Within PBE, the (010) surface of K2Au2GeSe4 (Fddd) (14.0 Å film) is found to have a mean nearest-neighbor separation of 2.631 Å, a film thickness measured between the outermost atomic centers of 13.27 Å and a minimum interatomic distance of 2.400 Å.

Within PBE, the (100) tetragonal LaGeSn surface (No. 119) (8.7-Å-thick slab) is found to have a DOS within ~0.2 eV of E_F of 0.412 states/eV per atom.

bcc indium was studied in r2SCAN, where its DOS within ~0.2 eV of E_F equals 0.451 states/eV per atom and its mean Fermi speed equals 15.56 10⁵ m/s.

A neutral niobium-on-titanium antisite (Nb_{Ti}) (site 4 of 4) in trigonal Ti2NbAlC2 (No. 156) (48-atom supercell, referenced to the pure elements) was studied in r2SCAN (remark: doubtful: it includes the strain energy of another functional's geometry), where its formation energy E_f equals 0.55 eV.

Within PET-OMat-S (machine-learned potential), a neutral nickel monovacancy (V_{Ni}) (site 1 of 3) in orthorhombic Fe2CoPdNi4 (No. 47) (32-atom supercell, referenced to the pure elements) is found to have a formation energy E_f of 1.75 eV.

cubic LiSrAl3P4 (No. 215) was studied in PET-OMat-S (machine-learned potential), where its Voigt-Reuss-Hill Poisson ratio ν_VRH equals 0.402, its longitudinal sound speed in the polycrystalline material equals 5.538 km/s, its isotropic aggregate V_S equals 2.242 km/s and its θ_D from elastic constants equals 266.6 K.

the (11-20) h-magnesium oxide surface (No. 194) (8.7-Å-thick slab) was studied in PBE, where its CBM depth below vacuum equals 2.19 eV. In the lab, MgO (Fm-3m) shows an electron affinity of 1 eV.

Within PBE, a neutral sulfur monovacancy (V_{S}) in chalcopyrite copper aluminum disulfide (32-atom supercell) is found to have a computed largest gap near E_F of 1.806 eV and a computed HOMO-LUMO gap of 1.806 eV. In experiments on undoped CuAlS2 (chalcopyrite, I-42d), the band gap is 3.49 eV.

monoclinic Al2Ga2PAs2Sb (No. 3) was studied in PBEsol, where its K_0 equals 68 GPa.

A neutral nitrogen monovacancy (V_{N}) (site 1 of 4) in trigonal InGa3N4 (No. 156) (32-atom supercell, referenced to the pure elements) was studied in PBEsol, where its formation energy E_f equals 3.41 eV.

monoclinic Bi4TeS3Se2 (No. 10) was studied in PBE+D3(BJ), where its effective mass of electrons equals 0.16 m₀.

A neutral Ga vacancy in GaBSb2 (R3m) (28-atom cell, from the pure elements) was studied in PBEsol, where its formation energy E_f equals 0.37 eV.